Simulation summary

Formula; Space group; Case; Functional; Computed band gap [eV]; experiment
tetragonal BeAu2F4; I-42m; on the lattice of BeAg2F4; optB88-vdW; 0.00; -
K6ZnCdH10; I-42m; -; HSE06@PBE; 4.68; -
orthorhombic LaNiO3; Imma; -4.5% biaxial strain in the (001) plane; r2SCAN; 0.00; unstrained LaNiO3 (phase not stated): band gap = 0 eV (metallic, no gap)
tetragonal Fe6InSb; P4/mmm; -; HSE12; 0.00; -